First-principles data

Fe6CoNi (Amm2) (ε_biax = +1% in the (001) plane, all other strains zero) was studied in vdW-DF, where its calculated E_gap equals 0.0 eV.
Within HSE06@PBE, GaAl2BAs4 (Cm) is found to have a calculated E_gap of 0.9 eV.
Sr2NbTiO6 (P4/mmm) (at 4 GPa) was studied in r2SCAN meta-GGA, where its calculated E_gap equals 0.0 eV.
Experimentally, NaI (Fm-3m) has a band gap of 5.9 eV (300 K, Tl-activated scintillator). Within GW (G₀W₀@LDA), rock-salt sodium iodide is found to have a calculated E_gap of 5.6 eV.
Within DFT (PBEsol), Mn3Fe3Ni4 (P4/mmm) (uniaxially strained by +2.4% along [110]) (remark: doubtful) is found to have a calculated E_gap of 0.0 eV.
Within HSEsol, a 2D sheet of MoSSe is found to have a calculated E_gap of 2.1 eV.
Hf3Bi2S3 (P-62m) was studied in DFT (PBE), where its calculated E_gap equals 0.0 eV.
FeMoAs2 (Pmn21) was studied in r2SCAN meta-GGA, where its calculated E_gap equals 0.0 eV.
A sheet of Sc2SeTe2 was studied in WC, where its calculated E_gap equals 0.6 eV.
Within DFT (PBEsol), Sr2RuPbO6 (I4/m) is found to have a calculated E_gap of 0.0 eV.
Within revTPSS, BiVSi2S2 (P4mm) (constrained to the ScVSi2S2 lattice) is found to have a calculated E_gap of 0.0 eV.
Cd3SiGe2N6 (C2/m) (constrained to the Zn3SiGe2N6 lattice) was studied in r2SCAN meta-GGA, where its calculated E_gap equals 2.2 eV.
Within r2SCAN meta-GGA, B2NP (R3m) is found to have a calculated E_gap of 0.6 eV.
ordered Sn0.2Si0.8C (I-4m2) (ε_biax = +1.5% in the (001) plane, all other strains zero) was studied in r2SCAN meta-GGA, where its calculated E_gap equals 1.5 eV.
Within HSEsol, rock-salt BaTe (Fm-3m) is found to have a calculated E_gap of 2.3 eV.
KNaMg2As2 (P4mm) (ε_biax = +3% in the (100) plane, all other strains zero) was studied in DFT (PBE), where its calculated E_gap equals 0.7 eV.
GeHfO4 (Cmmm) was studied in GW (G₀W₀@PBEsol), where its calculated E_gap equals 3.2 eV.
ZrRuN2 (P4/mmm) was studied in DFT (PBEsol), where its calculated E_gap equals 0.0 eV.
ordered AlSb0.5As0.5 (P-4m2) (constrained to the Ga2SbAs lattice) was studied in PBE0, where its calculated E_gap equals 2.0 eV.
Sc2GaN3 (P-3m1) was studied in HSE03, where its calculated E_gap equals 1.5 eV.
Ga6As2PSb3 (P31m) was studied in PBE+D3, where its calculated E_gap equals 0.0 eV.
Within GFN1-xTB (tight binding), ordered Hf0.25Ti0.75O2 (Immm) (uniaxially strained by +1% along [010]) is found to have a calculated E_gap of 1.5 eV.
Within rVV10, TaNbCN (Pmm2) is found to have a calculated E_gap of 0.0 eV.
Within r2SCAN meta-GGA, B5P3As2 (R3m) (+2% biaxial strain parallel to (0001)) is found to have a calculated E_gap of 1.3 eV.